Computed values

[mBEEF] Mg2Ca6O (Fm-3m) (remark: doubtful: it includes the strain energy of another functional's geometry): E_f = -0.67 eV atom⁻¹
[PBEsol] IrBa (R-3m): E_f = -0.17 eV atom⁻¹
[vdW-DF2] Ga2NiSc (Cmcm) (remark: doubtful: it includes the strain energy of another functional's geometry): E_f = -0.39 eV atom⁻¹
[PBEsol] Cs2RuF2I4 (I4/mmm): E_f = -1.36 eV atom⁻¹
[PET-OMat-S (machine-learned potential)] In3Cu2Y3 (P-62m): E_f = -0.43 eV atom⁻¹
[LAK] Ta15PbBaO32 (R3) (remark: doubtful: it includes the strain energy of another functional's geometry): E_f = -3.01 eV atom⁻¹
[MACE-MPA-0 (machine-learned potential)] CoNi3Cu4 (R3m): E_f = 0.04 eV atom⁻¹
[r²SCAN] Bi2AgSbTe4 (I4/mmm): E_f = -0.06 eV atom⁻¹
[r²SCAN] PdIrNb2 (P4/mmm): E_f = -0.47 eV atom⁻¹
[r2SCAN+D3(BJ)] WTa3Se8 (Cm), sheet, 1 layer thick: E_f = -0.75 eV atom⁻¹
[HSE06] PtTe5 (Cmmm) (remark: doubtful: it includes the strain energy of another functional's geometry): E_f = -0.17 eV atom⁻¹
[PET-OMAD-S (machine-learned potential)] Ca2Pd2Cu (Immm): E_f = -0.54 eV atom⁻¹
[PBEsol] Ca2Sr2Si3GeN4 (Pm): E_f = -0.80 eV atom⁻¹
[r2SCAN+D4] BiSbSe2Te (R3m), sheet, 1 layer thick (remark: doubtful: it includes the strain energy of another functional's geometry): E_f = -0.22 eV atom⁻¹
[LDA] ScAuIn (P-6m2) (remark: doubtful: it includes the strain energy of another functional's geometry): E_f = -0.61 eV atom⁻¹
[HSE06] BiAg5Te6 (C2/m) (remark: doubtful: it includes the strain energy of another functional's geometry): E_f = -0.05 eV atom⁻¹
[PBEsol] SrSn2Ge2 (P-3m1): E_f = -0.30 eV atom⁻¹
[rSCAN] Hf2Ti3CN4 (I4mm) (remark: doubtful: it includes the strain energy of another functional's geometry): E_f = -1.81 eV atom⁻¹
[PET-OMAD-S (machine-learned potential)] Pd3ScCa2 (P4/mmm): E_f = -0.73 eV atom⁻¹
[PET-OMat-S (machine-learned potential)] Zr3Nb2N5 (C2/m): E_f = -1.48 eV atom⁻¹
[HSE06+D3(BJ)] Sb2Te5 (C2/m): E_f = 0.06 eV atom⁻¹
[PBEsol] Hf8Ru2CoRh (I4/mmm): E_f = -0.43 eV atom⁻¹
[PBEsol] MoV3 (Immm): E_f = -0.08 eV atom⁻¹
[SOGGA] W2VTa3 (P4/mmm) (remark: doubtful: it includes the strain energy of another functional's geometry): E_f = -0.04 eV atom⁻¹
[MACE-MPA-0 (machine-learned potential)] Bi4Rh2Mg (R-3m): E_f = -0.23 eV atom⁻¹
[PET-OMat-S (machine-learned potential)] AgCuY2Se4 (Pm): E_f = -1.22 eV atom⁻¹
[r²SCAN] In2ZnNiRh4 (P4/mmm): E_f = -0.35 eV atom⁻¹
[r²SCAN] In3S4 (Fd-3m): E_f = -0.70 eV atom⁻¹
[SevenNet-0 (machine-learned potential)] TlK2Br3 (Immm): E_f = -1.58 eV atom⁻¹
[PBEsol] Bi2GaZr5Hf (Amm2): E_f = -0.48 eV atom⁻¹
[PBEsol] Cs2FeF6 (P-3m1): E_f = -2.45 eV atom⁻¹
[PET-OMat-S (machine-learned potential)] Pd3Ni2CoFe4Mn2 (Pmm2): E_f = -0.03 eV atom⁻¹